Computed values

When WTa$_{2}$EuS$_{6}$ (Amm2, #38) (temperature: 300) is calculated with Boltzmann equation in r²SCAN, the mean phonon Γ/ω (r2SCAN, 300 K) is 0.5 % and the wave-like tunneling fraction of the lattice thermal conductivity at 300 K from the Boltzmann transport equation with r2SCAN is 1.25 %. When TaAlBa$_{4}$O$_{8}$ (P2$_{1}$/c, #14) (temperature: 300) is calculated with Boltzmann equation in r²SCAN, the mean phonon Γ/ω (r2SCAN, 300 K) is 3.5 % and the wave-like tunneling fraction of the lattice thermal conductivity at 300 K from the Boltzmann transport equation with r2SCAN is 37.30 %. We ran Boltzmann equation in r²SCAN on CsAl(CN2)2 (P4122) (temperature: 300) and found that its mean phonon Γ/ω (r2SCAN, 300 K) is 42.7 %. We ran Boltzmann equation in r²SCAN on kahlenbergite (Al$_{11}$KO$_{17}$) (temperature: 300) and found that its mean phonon Γ/ω (r2SCAN, 300 K) is 1.1 % and its wave-like tunneling fraction of the lattice thermal conductivity at 300 K from the Boltzmann transport equation with r2SCAN is 12.80 %. We ran Boltzmann equation in r²SCAN on Ga$_{2}$Tb$_{4}$O$_{9}$ (P2$_{1}$/c, #14) (temperature: 300) and found that its mean phonon Γ/ω (r2SCAN, 300 K) is 4.3 % and its proportion of the phonon thermal conductivity due to interband tunnelling at 300 K in r2SCAN is 38 %. When AuBe$_{5}$Cu$_{9}$Si$_{5}$S$_{20}$ (I$\bar{4}$, #82) (temperature: 300) is calculated with Boltzmann equation in r²SCAN, the mean phonon Γ/ω (r2SCAN, 300 K) is 3.1 %. When Ga$_{24}$Zn$_{7}$O$_{4}$N$_{26}$ (Imm2, #44) (temperature: 300) is calculated with Boltzmann equation in r²SCAN, the mean phonon Γ/ω (r2SCAN, 300 K) is 0.4 % and the wave-like tunneling fraction of the lattice thermal conductivity at 300 K from the Boltzmann transport equation with r2SCAN is 1.91 %.